Relaxed structures from a DFT study of the etch step *In + *OH + HF(g) + NH3(g) → *In-F + H2O(g) + NH3(g) (HF turning OH into H2O, with NH3 as the proton's relay, with its F going to In) on amorphous InGaZnO4 with 6.9 OH per nm²

They can include metastable forms and reference structures, such as a clean host or a free molecule. Learned potentials proposed many of the starting structures, and made any amorphous part.

A slab (FGa12H13In12O54Zn12), relaxed in r2SCAN+rVV10 with the first 49 atoms held:
104
Lattice="10.829 0 0 0.3179 10.7511 0 0 0 27.5" pbc="T T F"
H 6.159 1.301 6.038
H 9.985 6.903 6
O 6.706 1.677 6.732
H 1.831 8.44 6.737
O 10.09 6.826 6.95
O 8.868 9.608 7.05
H 6.772 5.285 7.134
O 2.513 8.651 7.381
H 3.297 10.146 7.561
Zn 3.717 7.121 7.902
Zn 6.086 3.032 8.03
O 6.423 4.947 7.963
O 2.601 5.678 8.016
In 7.698 0.346 8.124
Zn 0.766 6.134 8.088
Ga 9.493 8.29 8.071
O 3.888 10.652 8.162
O 5.386 7.717 8.442
O 4.489 2.702 9.114
O 0.259 7.92 9.051
O 1.716 3.176 9.243
Zn 1.709 9.127 9.236
Ga 4.83 9.322 9.173
O 7.258 2.042 9.269
In 2.622 1.39 9.402
H 9.552 5.044 9.396
O 10.501 5.272 9.447
O 6.345 10.305 9.376
O 8.415 7.617 9.45
In 3.377 4.463 9.578
In 6.727 6.307 9.645
O 9.246 10.389 9.787
O 0.994 0.127 9.881
O 3.435 8.629 10.243
In 5.629 1.426 10.6
O 8.09 4.944 10.619
O 4.987 5.459 10.582
Ga 10.218 0.599 10.681
O 9.913 2.411 10.734
Zn 8.079 2.971 10.749
In 10.23 7.105 10.838
In 7.68 9.351 10.783
In 0.573 3.853 10.89
O 3.678 0.929 11.12
O 2.184 5.177 11.183
Zn 4.381 7.154 11.381
O 6.287 7.765 11.385
O 6.467 2.804 11.964
Zn 2.419 8.977 11.968
O 0.562 8.512 11.877
O 6.586 0.08 11.974
O 1.54 2.36 12.182
O 10.408 5.539 12.209
Zn 5.681 4.578 12.291
Ga 8.685 4.984 12.436
O 8.763 8.313 12.438
O 9.978 0.344 12.523
Ga 2.909 1.217 12.863
O 3.297 7.334 12.904
Ga 7.113 7.549 13.08
Ga 10.258 9.333 13.081
O 8.906 3.302 13.179
O 7.186 5.724 13.21
In 2.3 5.435 13.281
O 3.048 10.133 13.3
In 10.746 2.17 13.494
In 6.54 1.271 13.603
O 4.258 4.624 13.648
O 4.439 1.677 13.882
O 6.01 8.503 14.173
Zn 4.114 8.602 14.155
O 0.966 4.084 14.528
O 1.599 1.303 14.589
Ga 4.738 3.271 14.765
O 1.334 6.614 14.825
O 10.8 9.59 14.814
O 6.595 2.967 14.993
Ga 8.39 3.395 14.986
Zn 1.856 10.192 14.97
O 7.426 0.058 15.068
H 1.863 7.283 15.302
O 9.703 2.143 15.432
O 9.118 4.986 15.481
O 8.357 8.004 15.546
Ga 6.98 9.222 15.585
Ga 0.194 5.401 15.744
O 2.938 8.754 15.74
Zn 9.204 0.355 15.798
In 1.518 2.646 16.129
O 3.643 3.212 16.281
Zn 10.24 8.49 16.339
Ga 8.456 6.408 16.485
H 3.486 8.934 16.516
H 3.781 3.926 16.914
O 10.27 6.702 16.944
O 5.798 9.136 16.963
O 0.991 4.385 17.181
F 1.146 1.125 17.408
O 7.011 5.972 17.438
O 9.923 10.104 17.39
H 6.479 6.761 17.601
H 5.989 9.755 17.672
H 10.707 10.527 17.771
H 0.525 4.423 18.022

A slab (FGa12H13In12O54Zn12), relaxed in r2SCAN+rVV10 with the first 49 atoms held:
104
Lattice="10.829 0 0 0.3179 10.7511 0 0 0 27.5" pbc="T T F"
H 6.159 1.301 6.038
H 9.985 6.903 6
O 6.706 1.677 6.732
H 1.831 8.44 6.737
O 10.09 6.826 6.95
O 8.868 9.608 7.05
H 6.772 5.285 7.134
O 2.513 8.651 7.381
H 3.297 10.146 7.561
Zn 3.717 7.121 7.902
Zn 6.086 3.032 8.03
O 6.423 4.947 7.963
O 2.601 5.678 8.016
In 7.698 0.346 8.124
Zn 0.766 6.134 8.088
Ga 9.493 8.29 8.071
O 3.888 10.652 8.162
O 5.386 7.717 8.442
O 4.489 2.702 9.114
O 0.259 7.92 9.051
O 1.716 3.176 9.243
Zn 1.709 9.127 9.236
Ga 4.83 9.322 9.173
O 7.258 2.042 9.269
In 2.622 1.39 9.402
H 9.552 5.044 9.396
O 10.501 5.272 9.447
O 6.345 10.305 9.376
O 8.415 7.617 9.45
In 3.377 4.463 9.578
In 6.727 6.307 9.645
O 9.246 10.389 9.787
O 0.994 0.127 9.881
O 3.435 8.629 10.243
In 5.629 1.426 10.6
O 8.09 4.944 10.619
O 4.987 5.459 10.582
Ga 10.218 0.599 10.681
O 9.913 2.411 10.734
Zn 8.079 2.971 10.749
In 10.23 7.105 10.838
In 7.68 9.351 10.783
In 0.573 3.853 10.89
O 3.678 0.929 11.12
O 2.184 5.177 11.183
Zn 4.381 7.154 11.381
O 6.287 7.765 11.385
O 6.467 2.804 11.964
Zn 2.419 8.977 11.968
O 0.567 8.499 11.885
O 6.586 0.078 11.971
O 1.536 2.365 12.116
O 10.401 5.537 12.215
Zn 5.678 4.577 12.287
Ga 8.679 4.977 12.437
O 8.77 8.318 12.437
O 9.958 0.337 12.518
Ga 2.892 1.193 12.862
O 3.299 7.321 12.902
Ga 7.121 7.545 13.084
Ga 10.279 9.333 13.084
O 8.903 3.293 13.189
O 7.183 5.717 13.211
In 2.313 5.434 13.276
O 3.051 10.109 13.321
In 10.742 2.166 13.433
In 6.527 1.254 13.602
O 4.262 4.61 13.654
O 4.44 1.656 13.887
Zn 4.1 8.617 14.149
O 6.002 8.49 14.177
O 1.628 1.333 14.439
O 0.948 4.062 14.538
Ga 4.735 3.25 14.762
O 10.813 9.619 14.825
O 1.368 6.56 14.86
O 6.595 2.935 15.014
Ga 8.397 3.345 14.997
O 7.421 0.036 15.069
Zn 1.892 10.299 15.186
H 1.882 7.271 15.3
O 9.736 2.102 15.427
O 9.109 4.928 15.525
O 8.37 7.923 15.455
Ga 7.017 9.175 15.567
Zn 9.223 0.304 15.737
Ga 0.182 5.354 15.738
O 2.916 8.697 15.734
In 1.505 2.579 16.064
Zn 10.27 8.415 16.233
O 3.606 3.205 16.268
Ga 8.462 6.376 16.491
H 3.402 8.771 16.564
H 3.751 3.908 16.911
O 10.294 6.665 16.92
O 1.429 0.716 17.003
O 6 9.058 17.067
F 0.855 4.232 17.184
O 9.972 10.035 17.345
O 7.033 6.064 17.508
H 0.671 0.484 17.557
H 6.553 6.892 17.646
H 5.959 9.872 17.575
H 9.348 9.973 18.072
